Formula & Symmetry & System & Method & Remark & Result \\
\hline
H atom transfer from adsorbed CHNH to the Si-terminated (112) surface of tetragonal WSi$_{2}$, leaving HCN* & - & - & harmonic transition-state theory on r2SCAN+rVV10//rev-vdW-DF2 & the same calculation in rev-vdW-DF2 missed its lab check on barriers; the surface itself rearranges & log10 of the backward rate constant in s⁻¹ (300 °C, per site at unit coverages) 0.7 \\
surface-hydroxylated α-Al$_{2}$O$_{3}$(1-102) with both non-bridging (4.1 nm⁻²) and bridging (4.1 nm⁻²) OH & - & band of the bend of OH bonded to three Al (the higher in wavenumber of 2 such; 5 modes per cell), 1.2 nm² cell & DFT (PBEsol) & such values missed their lab check in r2SCAN+rVV10 & harmonic wavenumber (intensity-weighted mean) 1281 cm-1 \\
an O vacancy with added 2 H near the interface of amorphous Al2O3 on amorphous InGaZn4O7 & - & 1.0 Å into the amorphous InGaZn4O7 from interface 1 & r2SCAN meta-GGA & one site in one model; a metastable level in HSE06; the glass itself may hold the carrier; the same calculation in HSE06 missed its lab check & transition level above valence band of amorphous InGaZn4O7 (+1/0) 0.28 eV \\
amorphous TiO$_{2}$ with 4.1 OH/nm² & - & methoxo(methyl)bis(methylcyclopentadienyl)hafnium adsorbed, 1.46 nm² cell, gas at 10 Pa & transition-state theory on r2SCAN+rVV10 & not checked against measurements; one patch of a glass that a learned potential made & log10 of the equilibrium fractional coverage by the intact molecule, ignoring reactions (250 °C) -3.5 \\
InGaZnO$_{4}$ in the amorphous state & - & Ga atom (bonded to 4 O; 3.94 Å from the defect) at interstitial H (charge -1; as H on metal; nearest metals Ga at 1.8 Å, In at 2.0 Å, Ga at 2.9 Å, In at 2.9 Å and In at 3.0 Å) & LAK on r2SCAN geometries & such values missed their lab check; a learned potential made the glass; usually not the lowest form at this charge & quadrupole coupling C_Q of ⁷¹Ga -27.5 MHz \\
an isolated pair of neutral Br and Tl atoms & - & lowest electronic state found & scalar-relativistic r2SCAN & - & highest occupied orbital energy (1.4 Å apart) -4.06 eV; highest occupied orbital energy (1.5 Å apart) -4.26 eV; highest occupied orbital energy (1.6 Å apart) -4.49 eV; highest occupied orbital energy (1.8 Å apart) -5.01 eV; highest occupied orbital energy (2 Å apart) -5.57 eV; highest occupied orbital energy (2.2 Å apart) -6.06 eV \\
α-cristobalite SiO2(101) with 4.9 single silanols per nm² & - & reaction O-Hf(NEtMe)3* + N2H4 → O-Hf(NEtMe)2(NHNH2)* + HNEtMe (co-reactant's ligand exchange; following O-H* + Hf(NEtMe)4 → O-Hf(NEtMe)3* + HNEtMe; the grafted Hf is bonded to one O and one OH of the surface), 1.63 nm² cell & r2SCAN+rVV10 & - & zero-point correction to the activation barrier (from the adsorbed state) -0.11 eV; zero-point correction to the transition-state energy (relative to the separated reactants) -0.01 eV; zero-point correction to the adsorption energy before reaction 0.10 eV \\
bimolecular oxidative-addition reaction between Ni(CO)$_{3}$(g) and Si$_{2}$H$_{6}$(g) producing Ni(SiH$_{3}$)$_{2}$(CO)$_{3}$(g) & - & - & transition-state theory with Eckart tunneling on ωB97M-V//ωB97X-D3(BJ) & this method missed its lab check on rates; may be far slower at low pressure & log10 of the reaction probability per collision (100 °C, high-pressure limit) -6.6; log10 of the reaction probability per collision (200 °C, high-pressure limit) -6.2; log10 of the reaction probability per collision (300 °C, high-pressure limit) -5.9; log10 of the reaction probability per collision (400 °C, high-pressure limit) -5.6 \\
aqueous conversion of [NbOF3(H2O)2] (distorted octahedral, singlet) to [NbOF3(H2O)] (square pyramidal, singlet) & - & balanced by liquid water & r2SCAN-D4/SMD//B3LYP-D4 with no outer waters & not checked against measurements & standard Gibbs energy change at 25 °C 20.2 kJ/mol \\
molecular O$_{2}$ interstitial defect in amorphous GaZnO (Ga/Zn = 1/1) & - & charge 0, as a triplet O2 molecule, with O bonded to no metal, and O bonded to Zn at 2.39 Å & r2SCAN meta-GGA & a learned potential made the glass & O-O bond length 1.209 Å; highest harmonic wavenumber of the defect's atoms, with the host held 1559 cm-1; mean Bader charge of that O -0.04 e \\
HBr adsorbed on Mo(321) & - & - & optB88-vdW//rev-vdW-DF2 & the same calculation in rev-vdW-DF2 missed its lab check on binding energies & harmonic free energy of adsorption at 10 Pa (200 °C) 0.46 eV; harmonic free energy of adsorption at 10 Pa (300 °C) 0.67 eV; harmonic free energy of adsorption at 10 Pa (400 °C) 0.88 eV \\
the reaction Ni(acac)2* → Ni(CH3C(O)CC(CH3)O)(acac)* + H* on Al/Ni-terminated NiAl(110) precovered with 1.2 acac per nm² & - & 1.64 nm² cell, acac: acetylacetonate & harmonic transition-state theory on r2SCAN+rVV10//rev-vdW-DF2 & the same calculation in rev-vdW-DF2 missed its lab check on clean surfaces' barriers; any barrier to entering the layer is left out; may be too fast, as any rise to the separated fragments isn't counted & log10 of the reaction probability per collision from the gas (300 °C, if the layer doesn't block it) -3.3 \\
hydroxylated monoclinic ZrO$_{2}$(-111) with 4.5 bridging OH nm⁻² & - & reaction O-H* + Mo(NtBu)2(NMe2)2 → O-Mo(NtBu)2(NMe2)* + HNMe2 (Mo(NtBu)2(NMe2)2 = bis(tert-butylimido)bis(dimethylamido)molybdenum), 1.33 nm² cell, gas at 10 Pa & transition-state theory on r2SCAN+rVV10 & this method missed its lab check on sticking probabilities; a lower path may exist; includes a rearrangement of the surface & Arrhenius activation energy of the reaction from the adsorbed state (250 °C) 0.58 eV; log10 of the prefactor of the reaction from the adsorbed state in s⁻¹ (250 °C) 13.2; log10 of the rate constant of the reaction from the adsorbed state in s⁻¹ (250 °C) 7.5 \\
β-trisilicon tetranitride & - & Cd$_{Si}$, in its lowest form at each charge & DD-r2SCAN & not checked against measurements & lowest principal value of the elastic dipole (positive if it expands the crystal) (charge -2, Fermi level at the valence band top) 20.3 eV; middle principal value of the elastic dipole (positive if it expands the crystal) (charge -2, Fermi level at the valence band top) 29.6 eV; highest principal value of the elastic dipole (positive if it expands the crystal) (charge -2, Fermi level at the valence band top) 30.6 eV \\
reaction [Pd(H$_{2}$O)$_{4}$]²⁺ + C$_{3}$H$_{2}$O$_{4}$²⁻ ⇌ [Pd(C$_{3}$H$_{2}$O$_{4}$)(H$_{2}$O)$_{2}$] + 2 H$_{2}$O in aqueous solution & - & ligand, in any protonation state: malonate & ωB97M-V/SMD//B3LYP-D4 with 12 explicit outer waters plus a DLPNO-CCSD(T) correction found without them & the same calculation in ωB97M-V/SMD missed its lab check; the method's mean absolute error on like measurements is 2.3 log units; a structure keeps a stray imaginary mode & log10 of the binding constant at 25 °C 12.9 \\
trigonal Al$_{2}$CaSi$_{2}$ & P-3m1, no. 164 & r2SCAN structure & LAK & its Fermi surface is small, so slight doping could change this greatly & product ρλ of resistivity and mean free path (constant mean free path, along a) 394 ×10⁻¹⁶ Ω m²; product ρλ of resistivity and mean free path (constant mean free path, along c) 1010 ×10⁻¹⁶ Ω m²; product ρλ of resistivity and mean free path (constant mean free path, from the conductivity's mean over directions) 494 ×10⁻¹⁶ Ω m² \\
AuAl2 & Fm-3m & F trapped at a vacancy of Au, F next to 2 Al & RPBE on rescaled r2SCAN geometries & not checked against measurements & binding energy of interstitial F to the vacancy (positive if they attract, without zero-point energy) 1.59 eV; binding energy of interstitial F to the vacancy (positive if they attract, with zero-point energy from r2SCAN) 1.60 eV \\
MgO (magnesium monoxide) & - & V$_{O}$–Cl$_{O}$ complex, in the lowest form on its migration path & DFT (PBEsol) & a rival form or path lies close; not checked against measurements & relaxation volume (charge +1, Fermi level at the valence band top) 15.7 Å³; relaxation volume (charge +1, Fermi level at the conduction band bottom) 25.5 Å³ \\
gas-phase dissociative ionization e⁻ + HfCl2(OMe) → HfCl2⁺ + OCH3 + 2 e⁻ & - & - & B2GP-PLYP-D3(BJ)//ωB97X-D3(BJ) & not checked against measurements & thermochemical threshold energy at 0 K 12.83 eV \\
gaseous ZrF⁻ & - & triplet, anion of: zirconium monofluoride & r2SCAN-D4//ωB97X-D3(BJ) & the singlet is spin-contaminated, so the true gap is probably about twice this & electronic energy of the singlet relative to the triplet 0.14 eV \\
gas-phase reaction In(NiPr2)3 → In(NHiPr)(NiPr2)2 + propene & - & - & r2SCAN-D4//PBE0-D3(BJ) & not checked against measurements & activation enthalpy at 298 K (one step) 229.2 kJ/mol \\
4H-carborundum & P6$_{3}$mc, no. 186 & W$_{i}$, 4H polytype, charge +2, atom: C with 3 Si at 1.85 to 1.93 Å and 1 W at 2.09 Å, 2.1 Å from the defect & r2SCAN meta-GGA & - & Bader charge of C (ground state) -2.32 e; change in the Bader charge of C (from the perfect crystal) 0.41 e \\
the reaction SiHF3* → SiHF2* + F* on Ir(111) & - & - & RPBE//rev-vdW-DF2 & not checked against measurements & reaction energy (each species adsorbed separately) 0.90 eV \\
tetragonal perovskite lead(II) titanate & - & N$_{i}$ & HSE06 hybrid DFT & a lower state may be missing; this method missed its lab check on levels & zero phonon line (hole capture at charge -1) 1.62 eV; relaxation energy (hole capture at charge -1) 0.90 eV; mean phonon energy (hole capture at charge -1) 74 meV; lower bound on the Huang Rhys factor (hole capture at charge -1) 12.2; classical barrier to nonradiative capture (hole capture at charge -1) 0.14 eV; emission peak if radiative (hole capture at charge -1) 0.71 eV \\
gas-phase ion-pair formation e⁻ + Si2H5(NiPr2) → SiH3SiH2N(CH(CH3)2)CHCH3⁺ + CH3⁻ + e⁻ & - & parent molecule: (diisopropylamino)disilane & PBE0-D3(BJ)//ωB97X-D3(BJ) & not checked against measurements & thermochemical threshold energy at 0 K 8.47 eV \\
gaseous TeCl2 & - & name: tellurium dichloride & ωB97M-V//ωB97X-D3(BJ) & - & Te 5p share of the orbital emptied by vertical ionization 78 %; Cl 3p share of the orbital emptied by vertical ionization 22 %; root-mean-square radius of the orbital emptied by vertical ionization 1.8 Å \\
the gas-phase reaction CdH2 → Cd + H2 & - & - & PBE0-D3(BJ)//ωB97M-V & not checked against measurements & activation enthalpy at 298 K (one step) 290.9 kJ/mol \\
orthorhombic In$_{11}$Ni$_{6}$La$_{5}$ & Cmmm, no. 65 & r2SCAN structure, axes c < a < b & PBEsol + Boltzmann transport with a constant mean free path & the same calculation in r2SCAN missed its lab check; so anisotropic that a polycrystal's value can lie far from the mean & ordinary weak-field Hall coefficient at 295 K (negative if electron-like) (field along a) -0.383 ×10⁻¹⁰ m³/C; ordinary weak-field Hall coefficient at 295 K (negative if electron-like) (field along b) 8.23 ×10⁻¹⁰ m³/C; ordinary weak-field Hall coefficient at 295 K (negative if electron-like) (field along c) -4.32 ×10⁻¹⁰ m³/C; ordinary weak-field Hall coefficient at 295 K (negative if electron-like) (averaged over directions) 1.17 ×10⁻¹⁰ m³/C \\
cubic InP (indium monophosphide) & F-43m, no. 216 & under a constant hydrostatic pressure of 4 GPa, in tension along [100], other stresses relaxed, stress and strain counted from the hydrostatic state & r2SCAN meta-GGA & - & strain enthalpy (at 1% tensile strain) 0.5 meV/atom; strain enthalpy (at 2.5% tensile strain) 2.9 meV/atom; strain enthalpy (at 5% tensile strain) 12.0 meV/atom; strain enthalpy (at 7.5% tensile strain) 27.7 meV/atom; strain enthalpy (at 10% tensile strain) 50.4 meV/atom; strain enthalpy (at 12.5% tensile strain) 80.3 meV/atom \\
clean Si-Co-Si trilayer-terminated CoSi$_{2}$(111) & - & O atom (bonded to C, and to Si of the surface; O-C 1.39 Å, O-surface Si 1.75 Å) of intact adsorbed W(CO)6, coverage 0.91 per nm² & r2SCAN ΔSCF on r2SCAN+rVV10 geometries & its lab check passed, but had no case like this; partly dissociated, with a bond stretched by over 18%; at best metastable, as a reacted form is lower & core-level O 1s binding energy (from the Fermi level, calibrated to one measured line) 530.93 eV \\
gaseous TaCl4(NHMe)⁺ & - & doublet, cation of: tetrachloro(methylamido)tantalum & ωB97X-D3(BJ) & - & Hirshfeld charge on the Ta atom 0.69 e; Hirshfeld charge on each Cl atom -0.01 e; Hirshfeld charge on the methylamido ligand 0.33 e; Hirshfeld spin population on the Ta atom 0.01; Hirshfeld spin population on each Cl atom 0.01; Hirshfeld spin population on the methylamido ligand 0.92 \\
tetragonal MoSi$_{2}$ (moly disilicide) & I4/mmm, no. 139 & suspended (110)-oriented film, 0.68 nm in thickness,, 3 atomic layers, with 5.6 F atoms/nm² adsorbed in an ordered layer on the top face, 300 K, current along [1-10] & RPBE on rescaled r2SCAN geometries & not checked against measurements & ballistic conductance per width 4.30 G₀/nm; ballistic conductance per cross-sectional area 0.486 ×10¹⁵ S/m²; ratio to the bulk's ballistic conductance per area 4.20; ratio to the bulk's conductivity (at the same constant relaxation time) 2.76; ratio to the clean film's ballistic conductance (along the same crystal direction) 0.772 \\